optB86b-vdW gives Hf$_5$C$_4$Se [R$\bar{3}$m] a computed band gap of 0.0 eV.
r2SCAN gives RbInS$_2$ [R$\bar{3}$m] a hole mass (harmonic mean over directions) of 0.715 m_e, a shear modulus (Hill average) of 24.21 GPa, a Young's modulus (Hill average) of 62.26 GPa, an elastic constant C11 of 80.85 GPa and an elastic constant C12 of 38.33 GPa.
HSE06 predicts that Na$_2$InGaTe$_4$ [Pmm2] has a density of 4.244 g/cm³ and a mean distance to the nearest neighbour of 2.784 Å.
PBEsol predicts that Pb$_2$MgSnTe$_4$ [R3m] (on the lattice of Pb2CdSnTe4) has a computed smallest direct gap of 0.461 eV.
HSE06 gives Sr$_2$SiGeH$_{12}$ [R$\bar{3}$m] a mean electron mass of 0.31 m_e.
r²SCAN+SOC predicts that CdCrRh$_2$ [P4/mmm] (remark: doubtful: a missing or small moment may come from starting with too little spin, or none) has a density of states within about 0.2 eV of the Fermi level of 0.831 states/eV per atom.
LDA gives CoAu5In2Bi2 [P3m1] a computed band gap of 0.0 eV.
HSE06 gives Mg$_3$SnSe$_2$Te$_2$ [R3m] (+2.4% biaxial strain in the (11-20) plane) a computed smallest direct gap of 1.756 eV.
PBE predicts that Y2Mn5Rh3 [Cmc21] has a lattice constant a of 4.129 Å, a lattice constant b of 24.07 Å and a lattice constant c of 6.840 Å.
r2SCAN gives Mo$_4$AuGeC$_2$ [P$\bar{6}$m2] a density of states within about 0.2 eV of the Fermi level of 0.532 states/eV per atom, a shear modulus (Hill average) of 76.08 GPa, a Young's modulus (Hill average) of 205.2 GPa, an elastic constant C11 of 328.5 GPa, an elastic constant C12 of 141.9 GPa and an elastic constant C13 of 194.1 GPa.
PBEsol predicts that CaPb$_2$Hf$_3$O$_9$ [Cmmm] (at 4.5 GPa) has a volume of 13 Å³/atom.
r²SCAN+SOC predicts that Ba2PdHg3Ga4 [P-4m2] has an energy of formation of -0.5 eV/atom.
BEEF-vdW gives CsMnOsO$_6$ [P$\bar{3}$1m] a computed band gap of 0.0 eV.
BLYP+D3(BJ) predicts that CuSiO$_3$ [R3c] has a net moment of 0.2 μB/atom.
PBEsol+D3(BJ) predicts that Ba$_2$OHI [P$\bar{1}$] (P-1 order with 57% unlike pairs) (remark: doubtful: it includes the strain energy of another functional's geometry) has an energy of formation of -2.1 eV/atom.
r2SCAN predicts that In$_2$CO [R$\bar{3}$m] (+1.6% biaxial strain in the (0001) plane, other dimensions held) has a density of states within about 0.2 eV of the Fermi level of 0.102 states/eV per atom, an energy relative to the unstrained cell of 6.944 meV/atom and a mean in-plane stress, positive in tension of 4.801 GPa.
PBEsol gives InNbO$_4$ [P2/c] (-1.6% uniaxial strain along [100]) (remark: doubtful) a hole mass (harmonic mean over directions) of 2.003 m_e.
HSE06 gives Mg$_2$Ni$_3$O$_8$ [C2/m] an energy of formation of -1.4 eV/atom.
PET-OMat-S (machine-learned potential) gives Ag$_3$TaSSe$_3$ [R3m] (+2% biaxial strain in the (11-20) plane) an energy relative to the unstrained cell of 2.747 meV/atom and a mean in-plane stress, positive in tension of 0.710 GPa.
PBEsol+DMFT gives Hf2Ir2CoNiAl2 [P-4m2] (-2% uniaxial strain along [100]) a largest lasting moment of a d shell in the paramagnet of 0.700 μB, a largest instantaneous moment of a d shell of 1.509 μB and a mass enhancement of the quasiparticles of 1.774.
MACE-MPA-0 (machine-learned potential) predicts that Fe$_6$Co$_2$PdNi [P4mm] has an energy of formation of 0.0 eV/atom.
GLLB-SC predicts that C$_6$H$_2$F$_4$O$_2$ [P2$_1$/c] (+3% biaxial strain in the (010) plane, other dimensions held) has a mean electron mass of 0.77 m_e.
PBE gives Ba$_2$SmMnS$_5$ [Cmc2$_1$] a volume of 27 Å³/atom.
WC gives MgIrRhAl [F$\bar{4}$3m] (+3% biaxial strain in the (001) plane, other dimensions held) a density of states within about 0.2 eV of the Fermi level of 0.290 states/eV per atom and a mean Fermi velocity of 8.685 10⁵ m/s.
LDA gives Zn$_2$SnAs$_3$ [Cm] (Imm2 order) a density of states within about 0.4 eV of the Fermi level of 0.396 states/eV per atom.
LDA predicts that C$_9$H$_3$Cl$_2$NO$_2$S [C2/c] (at 3 GPa) (remark: doubtful) has a hole mass (harmonic mean over directions) of 4.888 m_e.
SevenNet-0 (machine-learned potential) predicts that MnPtTe [R3m] has a shear modulus (Hill average) of 4.93 GPa, a Young's modulus (Hill average) of 14.55 GPa, an elastic constant C11 of 102.9 GPa, an elastic constant C12 of 93.35 GPa, an elastic constant C13 of 94.64 GPa and an elastic constant C33 of 101.9 GPa.
PBEsol predicts that MnTiMoCo [P4mm] has a lowest optical phonon at the zone centre (negative if imaginary) of 164.6 cm⁻¹.
r2SCAN predicts that MnRu$_2$Ga [R$\bar{3}$m] (-0.75% biaxial strain in the (10-10) plane) has a lattice constant c of 10.22 Å, a density of 10.37 g/cm³, a mean distance to the nearest neighbour of 2.556 Å, a shortest distance from Ga to its first shell of neighbours of 2.557 Å, a longest distance from Ga to its first shell of neighbours of 2.587 Å and a strain normal to the (10-10) plane of 0.479 %.
PET-OMat-S (machine-learned potential) predicts that RbIn$_2$TiCl$_6$ [R3] (remark: without LO-TO splitting) has a top optical phonon of 262 cm-1.
HSE06 predicts that In2MnZnF6 [Fm-3m] (-2% uniaxial strain along [110]) has a largest spin moment on one atom of 4.441 μB.
SevenNet-0 (machine-learned potential) predicts that HfCuZn [P$\bar{6}$2m] has an elastic constant C44 of 32.98 GPa, a Poisson's ratio (Hill average) of 0.441, a longitudinal speed of sound in a polycrystal of 3.900 km/s, a transverse speed of sound in a polycrystal of 1.271 km/s and an elastic Debye temperature of 170.8 K.